Task: estimate the RPBE ΔSCF on r2SCAN+rVV10 geometries result for a surface W atom (bonded to 10 W, and to O of the adsorbate; level with the adsorbate-free surface's top heavy atom; one of 2 alike) beside intact adsorbed acetone on bare W(110) surface (adsorption density 0.88 nm⁻²) (remark: its lab check passed, but had no case like this).
Answer: W 4f7/2 binding energy (referenced to the Fermi level, calibrated to one measured line) 31.34 eV and W 4f7/2 core-level shift with respect to the substrate line -0.05 eV